At the optB88-vdW//rev-vdW-DF2 level, the reaction BH3* + F* → BH2* + HF* on Mo(110) precovered with 10.7 F per nm² (1.12 nm² cell) (remark: the same calculation in rev-vdW-DF2 missed its lab check on clean surfaces' barriers; the layer has a lower arrangement that the search missed; the layer rearranges into a higher form than its reference, and a lower one may exist) shows an energy of the transition state less that on the clean surface, both relative to the gas of 0.64 eV.

According to rev-vdW-DF2, the reaction Ru(acac)3* → Ru(acac)2* + acac* on Ru(0001) precovered with 3.8 NH per nm² (1.59 nm² cell, acac: acetylacetonate) (remark: this method missed its lab check on clean surfaces' barriers; the barrier may be too high, as the path starts above the reactants' lowest state; DFT didn't follow the whole path; the clean surface's value is doubtful) has an energy of the transition state less that on the clean surface, both relative to the gas of 1.19 eV.

At the r²SCAN+rVV10//rev-vdW-DF2 level, the reaction Ir(EtCp)(cod)* → Ir(EtCp)* + cod* on Ir(111) precovered with 7.4 O per nm² (1.61 nm² cell, cod: 1,5-cyclooctadiene) (remark: the same calculation in rev-vdW-DF2 missed its lab check on clean surfaces' barriers; DFT didn't follow the whole path; it binds differently on the clean surface; the clean surface's value is doubtful) shows an energy of the transition state less that on the clean surface, both relative to the gas of 0.34 eV.

According to rev-vdW-DF2, H2* → 2 H* on acac-precovered Rh(111) (2.5 acac/nm²) (1.57 nm² cell, acac: acetylacetonate) (remark: this method missed its lab check on clean surfaces' barriers; the clean surface's cell may differ in width) has an energy of the transition state less that on the clean surface, both relative to the gas of 0.15 eV.

According to RPBE//rev-vdW-DF2, the reaction NH2* → NH* + H* on Si-terminated tetragonal MoSi2(112) precovered with 16.9 Si per nm² (1.24 nm² cell) (remark: the layer has a lower arrangement that the search missed; the surface itself rearranges; the layer rearranges into a lower form than its reference) has an energy of the transition state less that on the clean surface, both relative to the gas of -0.49 eV.

According to rev-vdW-DF2, the reaction SiH2Cl2* → SiHCl2* + H* on Co/Si-terminated CoSi(100) precovered with 8.5 Cl per nm² (1.17 nm² cell) (remark: this method missed its lab check on clean surfaces' barriers; the surface itself rearranges; getting through the layer probably has a higher barrier; it binds differently on the clean surface; the top lies below the separated reactants or products) has an energy of the transition state less that on the clean surface, both relative to the gas of 1.90 eV.

According to optB88-vdW//rev-vdW-DF2, the reaction Ni(iPr-amd)2* → Ni(CH3CH(CH3)NC(CH3)NC(CH3)CH3)(iPr-amd)* + H* on Al/Ni-terminated NiAl(110) precovered with 12.2 Al per nm² (1.64 nm² cell, iPr-amd: N,N'-diisopropylacetamidinate) (remark: the same calculation in rev-vdW-DF2 missed its lab check on clean surfaces' barriers; the surface itself rearranges; the clean surface was searched harder than the layer) has an energy of the transition state less that on the clean surface, both relative to the gas of -1.56 eV.